Computed values

hybrid DFT (HSE06) run on 4H-SiC (#186), point defect Os_Si, in its lowest form at each charge (remark: not checked against measurements) finished: relaxation volume (charge -1, Fermi level at the valence band top) = 6.7 Å³, relaxation volume (charge -1, Fermi level at the conduction band bottom) = 6.4 Å³, slope of the formation energy with tensile biaxial strain in the (001) plane (charge -1, Fermi level at the valence band top) = -104 meV/%, slope of the formation energy with tensile strain under uniaxial stress along [100] (charge -1, Fermi level at the valence band top) = -41 meV/%
DFT (r2SCAN) run on bixbyite In2O3 (#206), N_O–V_In, in its lowest form at each charge (remark: not checked against measurements) finished: relaxation volume (charge +4, Fermi level at the valence band top) = 13.1 Å³, relaxation volume (charge +4, Fermi level at the conduction band bottom) = 34.7 Å³, slope of the formation energy with tensile biaxial strain in the (001) plane (charge +4, Fermi level at the valence band top, minimum over orientations) = -173 meV/%, slope of the formation energy with tensile biaxial strain in the (001) plane (charge +4, Fermi level at the valence band top, maximum over orientations) = -87 meV/%, slope of the formation energy with tensile strain under uniaxial stress along [110] (charge +4, Fermi level at the valence band top, minimum over orientations) = -103 meV/%, slope of the formation energy with tensile strain under uniaxial stress along [110] (charge +4, Fermi level at the valence band top, maximum over orientations) = 2 meV/%
DFT (r2SCAN) run on ZnO, point defect Zn_i, in its lowest form at each charge (remark: not checked against measurements) finished: relaxation volume (charge +2, Fermi level at the valence band top) = 14.5 Å³, relaxation volume (charge +2, Fermi level at the conduction band bottom) = 17.8 Å³, slope of the formation energy with tensile biaxial strain in the (001) plane (charge +2, Fermi level at the valence band top) = -187 meV/%, slope of the formation energy with tensile strain under uniaxial stress along [100] (charge +2, Fermi level at the valence band top) = -49 meV/%
DFT (r2SCAN) run on polar orthorhombic HfO2 (#29), V_O–H_i, in its lowest form at each charge (remark: not checked against measurements) finished: relaxation volume (charge -1, Fermi level at the valence band top) = 1.1 Å³, relaxation volume (charge -1, Fermi level at the conduction band bottom) = -0.6 Å³, slope of the formation energy with tensile biaxial strain in the (001) plane (charge -1, Fermi level at the valence band top) = -11 meV/%, slope of the formation energy with tensile strain under uniaxial stress along [100] (charge -1, Fermi level at the valence band top) = 17 meV/%